First-principles data

## Sr3Mg4Pd4 (Immm, No. 71)
r2SCAN results
spectral extent of optical hyperbolicity: 0.00 eV
mean imaginary part of the interband dielectric function from 800 to 2500 nm: 35